Relaxed structures from a DFT study of Se on Si's site at the 90° Shockley partial in Si (Fd-3m)

They can include metastable forms and reference structures, such as a clean host or a free molecule. Learned potentials proposed many of the starting structures, and made any amorphous part.

The defect in the dipole's cell (SeSi575), relaxed in r2SCAN:
576
Lattice="18.8602 -18.9094 0.0129 21.0645 18.9094 -0.0214 0 0 15.3992" pbc="T T T"
Si 19.636 -16.149 0.01
Si 21.824 -15.346 0.015
Si 15.057 -13.008 0.008
Si 21.736 -12.989 0.012
Si 17.281 -12.208 0.012
Si 23.92 -12.16 0.013
Si 10.545 -9.874 0.012
Si 17.26 -9.842 0.011
Si 23.9 -9.818 0.012
Si 19.487 -9.053 0.012
Si 19.525 -6.693 0.015
Si 26.132 -6.699 0.012
Si 8.26 -5.884 0.007
Si 15.072 -5.899 0.006
Si 21.754 -5.898 0.014
Si 28.343 -5.946 0.038
Si 15.174 -3.532 0.007
Si 21.866 -3.541 0.017
Si 3.679 -2.756 0.013
Si 17.45 -2.758 0.01
Si 24.101 -2.744 0.016
Si 17.751 -0.409 0.018
Si 24.398 -0.398 0.003
Si 1.081 0.398 0.015
Si 19.993 0.397 0.005
Si 20.262 2.748 0.014
Si 26.98 2.712 0.018
Si 33.983 2.684 0
Si 7.337 2.792 0
Si 13.744 2.893 0.018
Si 29.295 3.418 0.047
Si 22.51 3.545 0.017
Si 36.197 3.536 -0.009
Si 15.954 3.601 0.01
Si 29.349 5.819 0.022
Si 16.016 5.936 0.008
Si 22.617 5.904 0.01
Si 31.596 6.63 -0.005
Si 18.225 6.71 0.004
Si 24.86 6.682 0.015
Si 24.892 9.048 0.004
Si 11.641 9.065 -0.012
Si 18.248 9.057 0
Si 13.846 9.831 0.011
Si 27.128 9.827 0.009
Si 20.455 9.851 -0.004
Si 13.822 12.167 0.031
Si 20.421 12.206 -0.013
Si 27.104 12.204 -0.004
Si 22.63 12.997 -0.011
Si 22.535 15.355 -0.018
Si 28.402 -3.609 0.067
Si 3.347 -0.397 0.072
Si 7.628 0.428 0.069
Si 30.598 -2.862 0.155
Si 13.351 0.61 0.266
Si 31.061 -0.617 0.728
Si 11.137 0.615 1.258
Si 33.299 -0.602 1.657
Si 11.723 -3.425 1.806
Si 10.577 2.866 1.761
Si 16.31 -16.15 1.923
Si 18.513 -15.348 1.933
Si 18.416 -12.991 1.933
Si 25.021 -12.959 1.923
Si 13.889 -12.261 1.932
Si 20.625 -12.199 1.935
Si 13.891 -9.867 1.927
Si 20.596 -9.843 1.934
Si 27.186 -9.821 1.91
Si 16.132 -9.065 1.938
Si 29.406 -9.104 1.93
Si 9.43 -9.043 1.939
Si 22.804 -9.042 1.938
Si 29.407 -6.787 1.942
Si 16.17 -6.688 1.942
Si 22.835 -6.692 1.94
Si 9.436 -6.638 1.927
Si 18.418 -5.908 1.941
Si 25.049 -5.909 1.935
Si 11.689 -5.825 1.868
Si 25.139 -3.557 1.945
Si 4.834 -3.534 1.942
Si 18.526 -3.544 1.947
Si 33.751 -2.889 1.912
Si 20.778 -2.75 1.941
Si 14.062 -2.703 1.911
Si 21.031 -0.396 1.944
Si 23.288 0.403 1.919
Si 37.687 0.398 1.865
Si 4.071 2.762 1.929
Si 16.968 2.751 1.939
Si 23.604 2.75 1.944
Si 32.715 3.376 1.921
Si 19.193 3.546 1.94
Si 6.223 3.608 1.904
Si 12.712 3.728 1.923
Si 32.711 5.793 1.916
Si 19.297 5.901 1.931
Si 25.976 5.885 1.941
Si 12.734 6.036 1.93
Si 14.95 6.736 1.93
Si 21.52 6.699 1.932
Si 8.34 6.766 1.864
Si 28.264 9.031 1.935
Si 14.954 9.064 1.93
Si 21.555 9.059 1.925
Si 17.153 9.846 1.923
Si 23.779 9.85 1.926
Si 17.118 12.188 1.913
Si 23.755 12.214 1.918
Si 19.308 12.99 1.911
Si 25.98 13.009 1.921
Si 19.209 15.341 1.896
Si 21.394 16.145 1.902
Si 21.066 18.502 1.898
Si 31.6 -6.025 2.006
Si 27.351 -2.782 1.975
Si 7.059 -2.705 1.953
Si 14.534 -0.374 2.012
Si 27.554 -0.42 1.957
Si 4.476 0.415 1.994
Si 16.754 0.397 1.966
Si 30.362 2.636 2.027
Si 25.889 3.515 1.954
Si 28.242 6.633 1.959
Si 31.591 -3.704 2.067
Si 6.789 -0.339 2.104
Si 29.745 0.34 2.356
Si 11.239 -0.342 3.467
Si 34.289 0.342 3.628
Si 9.465 3.682 3.696
Si 26.087 -9.072 3.843
Si 12.777 -9.032 3.844
Si 12.795 -6.632 3.824
Si 10.663 -2.649 3.755
Si 36.585 -0.416 3.754
Si 1.088 0.403 3.826
Si 33.987 2.702 3.81
Si 13.686 2.782 3.831
Si 36.208 3.532 3.823
Si 9.448 6.006 3.766
Si 31.604 6.636 3.849
Si 18.239 9.036 3.845
Si 20.446 9.839 3.849
Si 20.414 12.195 3.837
Si 27.146 12.256 3.843
Si 16.026 12.953 3.848
Si 22.62 12.988 3.84
Si 22.519 15.344 3.829
Si 18.115 16.146 3.821
Si 19.639 -16.147 3.859
Si 21.826 -15.343 3.865
Si 15.062 -13.012 3.851
Si 21.729 -12.993 3.86
Si 17.286 -12.214 3.857
Si 23.922 -12.196 3.858
Si 10.547 -9.87 3.86
Si 23.888 -9.853 3.858
Si 17.262 -9.849 3.858
Si 19.487 -9.061 3.86
Si 19.523 -6.701 3.862
Si 26.092 -6.745 3.857
Si 28.306 -6.044 3.857
Si 15.058 -5.871 3.866
Si 21.747 -5.905 3.864
Si 8.324 -5.803 3.861
Si 28.326 -3.737 3.87
Si 34.827 -3.613 3.856
Si 15.133 -3.494 3.873
Si 21.85 -3.549 3.865
Si 8.312 -3.387 3.852
Si 3.654 -2.765 3.856
Si 24.074 -2.757 3.866
Si 17.427 -2.744 3.874
Si 3.325 -0.405 3.859
Si 17.718 -0.394 3.935
Si 24.283 -0.401 3.868
Si 13.438 0.424 3.908
Si 19.981 0.4 3.897
Si 26.499 0.373 3.858
Si 26.975 2.704 3.9
Si 20.264 2.751 3.868
Si 7.291 2.892 3.856
Si 15.905 3.547 3.86
Si 22.511 3.55 3.865
Si 29.35 5.829 3.911
Si 15.995 5.898 3.854
Si 22.622 5.912 3.858
Si 18.209 6.685 3.855
Si 24.866 6.698 3.859
Si 11.642 6.766 3.854
Si 11.641 9.084 3.859
Si 24.906 9.071 3.851
Si 13.862 9.8 3.867
Si 27.148 9.864 3.853
Si 13.854 12.119 3.886
Si 30.463 -2.88 3.988
Si 29.313 3.433 3.97
Si 7.7 0.602 4.122
Si 29.882 -0.638 4.515
Si 9.905 0.606 5.125
Si 27.698 -0.615 5.588
Si 33.466 -0.428 5.646
Si 10.442 2.85 5.63
Si 11.715 -3.434 5.742
Si 37.701 0.397 5.685
Si 8.353 6.745 5.716
Si 19.224 15.344 5.748
Si 21.103 18.511 5.731
Si 16.297 -16.155 5.774
Si 18.504 -15.357 5.785
Si 18.41 -12.998 5.786
Si 25.018 -12.945 5.797
Si 13.942 -12.205 5.777
Si 20.619 -12.208 5.788
Si 20.586 -9.853 5.788
Si 13.917 -9.83 5.768
Si 27.193 -9.831 5.763
Si 22.794 -9.06 5.784
Si 29.4 -9.072 5.793
Si 9.43 -9.046 5.787
Si 16.152 -9.047 5.782
Si 29.401 -6.751 5.799
Si 16.184 -6.681 5.781
Si 22.817 -6.714 5.789
Si 9.436 -6.645 5.784
Si 31.611 -6.026 5.811
Si 18.429 -5.905 5.787
Si 25.028 -5.945 5.783
Si 11.685 -5.832 5.764
Si 31.594 -3.707 5.836
Si 25.088 -3.61 5.792
Si 4.816 -3.548 5.775
Si 18.537 -3.547 5.789
Si 27.296 -2.9 5.777
Si 33.712 -2.796 5.753
Si 7.026 -2.708 5.768
Si 14.026 -2.696 5.824
Si 20.785 -2.75 5.793
Si 21.057 -0.399 5.812
Si 4.307 0.407 5.815
Si 23.287 0.41 5.805
Si 16.955 2.748 5.793
Si 4.071 2.772 5.779
Si 23.593 2.759 5.796
Si 19.188 3.538 5.792
Si 25.865 3.536 5.797
Si 32.862 3.512 5.77
Si 6.23 3.629 5.8
Si 12.656 3.581 5.758
Si 12.701 5.926 5.766
Si 19.294 5.898 5.784
Si 25.967 5.902 5.789
Si 32.786 5.884 5.766
Si 14.919 6.679 5.78
Si 21.52 6.692 5.784
Si 28.223 6.671 5.805
Si 14.946 9.013 5.783
Si 21.553 9.052 5.775
Si 28.256 9.055 5.785
Si 17.147 9.813 5.771
Si 23.777 9.841 5.777
Si 17.128 12.156 5.759
Si 23.748 12.205 5.766
Si 19.311 12.987 5.761
Si 25.97 12.997 5.766
Si 21.408 16.149 5.756
Si 6.519 -0.374 5.88
Si 16.601 0.405 5.866
Si 30.638 2.688 5.86
Si 14.275 -0.335 5.957
Si 31.29 0.386 6.016
Si 9.811 -0.373 7.311
Si 10.41 -2.681 7.597
Si 36.731 -0.41 7.643
Si 26.748 0.341 7.588
Si 34.524 0.367 7.568
Si 9.461 3.675 7.589
Si 9.438 5.998 7.644
Si 19.633 -16.149 7.714
Si 21.822 -15.348 7.717
Si 15.07 -12.997 7.709
Si 21.734 -12.99 7.714
Si 17.291 -12.202 7.714
Si 23.919 -12.161 7.714
Si 10.55 -9.865 7.713
Si 17.264 -9.837 7.713
Si 23.898 -9.819 7.712
Si 12.787 -9.053 7.696
Si 19.489 -9.051 7.714
Si 26.106 -9.039 7.689
Si 12.819 -6.667 7.676
Si 19.524 -6.691 7.718
Si 26.13 -6.699 7.705
Si 8.26 -5.883 7.708
Si 15.077 -5.896 7.71
Si 21.752 -5.9 7.717
Si 28.344 -5.94 7.721
Si 28.393 -3.599 7.721
Si 34.822 -3.632 7.654
Si 8.185 -3.509 7.697
Si 15.178 -3.529 7.712
Si 21.858 -3.54 7.722
Si 3.678 -2.755 7.716
Si 17.456 -2.755 7.719
Si 24.091 -2.749 7.715
Si 17.762 -0.407 7.737
Si 24.442 -0.404 7.668
Si 1.07 0.397 7.726
Si 20.012 0.395 7.737
Si 20.264 2.747 7.721
Si 27.016 2.701 7.68
Si 34.018 2.701 7.693
Si 7.335 2.791 7.701
Si 13.743 2.892 7.721
Si 29.329 3.436 7.721
Si 22.512 3.542 7.726
Si 36.224 3.547 7.694
Si 15.952 3.602 7.714
Si 29.361 5.834 7.71
Si 16.015 5.937 7.711
Si 22.617 5.902 7.714
Si 31.61 6.642 7.692
Si 11.642 6.741 7.686
Si 18.225 6.711 7.707
Si 24.861 6.68 7.718
Si 24.891 9.048 7.706
Si 11.641 9.065 7.694
Si 18.248 9.057 7.703
Si 13.859 9.795 7.704
Si 27.126 9.832 7.712
Si 20.454 9.852 7.699
Si 13.849 12.117 7.71
Si 20.421 12.208 7.691
Si 27.102 12.208 7.698
Si 16.029 12.94 7.672
Si 22.629 13 7.693
Si 22.534 15.358 7.687
Si 18.115 16.135 7.668
Si 30.613 -2.888 7.781
Si 3.339 -0.396 7.778
Si 7.624 0.428 7.769
Si 13.35 0.61 7.969
Si 31.207 -0.634 8.117
Si 11.134 0.615 8.957
Si 33.333 -0.594 9.326
Si 11.723 -3.425 9.507
Si 10.576 2.866 9.461
Si 16.311 -16.15 9.637
Si 18.514 -15.347 9.641
Si 18.417 -12.99 9.638
Si 25.021 -12.957 9.625
Si 13.895 -12.259 9.633
Si 20.626 -12.197 9.638
Si 13.894 -9.865 9.628
Si 20.599 -9.84 9.636
Si 27.185 -9.816 9.612
Si 16.135 -9.063 9.64
Si 29.399 -9.088 9.632
Si 9.432 -9.044 9.64
Si 22.808 -9.038 9.639
Si 29.398 -6.764 9.64
Si 16.175 -6.685 9.645
Si 22.843 -6.687 9.64
Si 9.437 -6.638 9.628
Si 18.425 -5.904 9.646
Si 25.059 -5.902 9.632
Si 11.689 -5.825 9.569
Si 4.832 -3.533 9.645
Si 25.148 -3.55 9.64
Si 33.77 -2.885 9.593
Si 27.366 -2.784 9.643
Si 14.061 -2.702 9.613
Si 27.596 -0.434 9.627
Si 29.794 0.336 9.606
Si 23.409 0.386 9.646
Si 37.681 0.398 9.614
Si 23.632 2.741 9.638
Si 4.071 2.763 9.632
Si 16.968 2.753 9.643
Si 32.741 3.376 9.614
Si 19.194 3.547 9.644
Si 25.917 3.489 9.636
Si 6.222 3.61 9.605
Si 12.71 3.729 9.624
Si 32.719 5.794 9.613
Si 19.297 5.902 9.634
Si 25.989 5.867 9.632
Si 12.733 6.036 9.632
Si 14.949 6.736 9.636
Si 21.52 6.7 9.635
Si 8.339 6.77 9.565
Si 28.267 9.03 9.633
Si 14.955 9.063 9.64
Si 21.554 9.06 9.627
Si 17.152 9.849 9.625
Si 23.779 9.85 9.627
Si 17.116 12.192 9.618
Si 23.754 12.214 9.621
Si 19.307 12.992 9.616
Si 25.978 13.01 9.624
Si 19.207 15.343 9.605
Si 21.392 16.147 9.609
Si 21.061 18.504 9.623
Si 31.617 -6.083 9.665
Si 31.638 -3.778 9.663
Si 18.538 -3.54 9.655
Si 7.057 -2.705 9.655
Si 20.797 -2.747 9.655
Si 14.533 -0.374 9.715
Si 21.108 -0.399 9.66
Si 4.472 0.415 9.698
Si 16.751 0.399 9.673
Si 30.39 2.648 9.695
Si 28.249 6.631 9.652
Si 6.787 -0.339 9.805
Si 11.235 -0.343 11.165
Si 34.178 0.297 11.412
Si 9.466 3.684 11.396
Si 12.776 -9.036 11.545
Si 26.101 -9.045 11.545
Si 12.795 -6.635 11.525
Si 10.661 -2.65 11.454
Se 30.774 -0.657 11.486
Si 36.521 -0.415 11.489
Si 1.09 0.406 11.541
Si 33.96 2.672 11.526
Si 13.685 2.782 11.53
Si 36.186 3.518 11.53
Si 9.448 6.009 11.466
Si 31.606 6.627 11.548
Si 18.236 9.039 11.547
Si 24.91 9.062 11.546
Si 20.411 12.196 11.541
Si 27.147 12.252 11.543
Si 16.017 12.963 11.55
Si 22.618 12.988 11.542
Si 22.515 15.344 11.534
Si 18.101 16.153 11.527
Si 19.641 -16.143 11.565
Si 21.828 -15.337 11.568
Si 15.052 -13.024 11.556
Si 21.735 -12.985 11.562
Si 17.279 -12.218 11.56
Si 23.928 -12.183 11.56
Si 10.548 -9.876 11.56
Si 17.263 -9.851 11.56
Si 23.901 -9.835 11.56
Si 19.491 -9.057 11.562
Si 19.536 -6.695 11.564
Si 26.116 -6.709 11.56
Si 28.328 -5.974 11.565
Si 15.057 -5.872 11.566
Si 21.765 -5.893 11.568
Si 8.323 -5.804 11.561
Si 28.34 -3.64 11.581
Si 34.81 -3.603 11.563
Si 15.134 -3.495 11.574
Si 21.89 -3.536 11.574
Si 8.311 -3.389 11.552
Si 30.547 -2.995 11.567
Si 3.652 -2.764 11.559
Si 17.429 -2.744 11.575
Si 24.13 -2.738 11.582
Si 3.325 -0.404 11.566
Si 17.732 -0.395 11.63
Si 24.471 -0.396 11.609
Si 13.432 0.424 11.606
Si 20.005 0.396 11.588
Si 20.276 2.749 11.564
Si 27.002 2.708 11.595
Si 7.292 2.894 11.556
Si 22.526 3.542 11.558
Si 15.902 3.551 11.562
Si 29.36 5.818 11.598
Si 15.993 5.903 11.56
Si 22.628 5.906 11.554
Si 18.207 6.689 11.555
Si 24.875 6.686 11.551
Si 11.641 6.773 11.553
Si 11.637 9.094 11.559
Si 13.856 9.814 11.573
Si 20.444 9.84 11.55
Si 27.15 9.859 11.552
Si 13.842 12.138 11.594
Si 26.776 0.354 11.675
Si 29.311 3.419 11.653
Si 7.703 0.604 11.821
Si 9.906 0.607 12.824
Si 10.443 2.851 13.328
Si 11.713 -3.436 13.439
Si 33.159 -0.449 13.422
Si 37.674 0.391 13.395
Si 8.355 6.751 13.415
Si 21.086 18.51 13.437
Si 16.287 -16.158 13.478
Si 18.498 -15.355 13.486
Si 18.411 -12.995 13.487
Si 25.021 -12.942 13.496
Si 13.909 -12.24 13.479
Si 20.623 -12.199 13.488
Si 13.901 -9.854 13.468
Si 20.599 -9.839 13.488
Si 27.194 -9.825 13.462
Si 9.429 -9.052 13.485
Si 16.14 -9.062 13.481
Si 29.398 -9.059 13.491
Si 22.811 -9.035 13.484
Si 16.18 -6.69 13.48
Si 22.854 -6.68 13.491
Si 29.392 -6.735 13.503
Si 9.435 -6.649 13.483
Si 31.588 -5.981 13.515
Si 18.428 -5.91 13.485
Si 25.074 -5.884 13.49
Si 11.683 -5.834 13.462
Si 4.818 -3.55 13.474
Si 18.542 -3.55 13.485
Si 25.197 -3.529 13.506
Si 33.708 -2.769 13.466
Si 7.027 -2.708 13.467
Si 14.022 -2.697 13.521
Si 20.795 -2.75 13.489
Si 27.43 -2.741 13.534
Si 21.085 -0.4 13.496
Si 4.316 0.409 13.514
Si 23.33 0.403 13.488
Si 16.956 2.747 13.488
Si 4.076 2.774 13.479
Si 23.604 2.755 13.492
Si 32.789 3.43 13.476
Si 19.19 3.539 13.484
Si 25.875 3.531 13.499
Si 6.233 3.632 13.499
Si 12.657 3.583 13.456
Si 32.745 5.826 13.471
Si 12.702 5.928 13.463
Si 19.295 5.898 13.479
Si 25.97 5.895 13.486
Si 14.915 6.692 13.483
Si 21.523 6.69 13.478
Si 28.229 6.654 13.502
Si 14.937 9.032 13.492
Si 28.259 9.043 13.482
Si 21.555 9.05 13.472
Si 17.143 9.818 13.471
Si 23.78 9.836 13.472
Si 17.118 12.161 13.461
Si 23.75 12.201 13.463
Si 19.303 12.989 13.463
Si 25.972 12.994 13.465
Si 19.209 15.346 13.452
Si 21.397 16.148 13.458
Si 31.585 -3.646 13.564
Si 6.525 -0.374 13.579
Si 28.022 -0.439 13.594
Si 16.595 0.404 13.552
Si 30.528 2.6 13.566
Si 14.27 -0.336 13.65
Si 30.651 0.223 13.916
Si 9.814 -0.373 15.01
Si 34.41 0.345 15.245
Si 10.41 -2.682 15.296
Si 36.652 -0.416 15.325
Si 9.463 3.676 15.288
Si 9.44 6 15.342
Si 12.781 -9.06 15.394
Si 26.106 -9.038 15.389
Si 12.815 -6.672 15.373
Si 34.8 -3.632 15.364
Si 8.186 -3.51 15.395
Si 26.676 0.364 15.361
Si 11.645 6.742 15.382
Si 16.018 12.943 15.376
Si 18.094 16.136 15.371
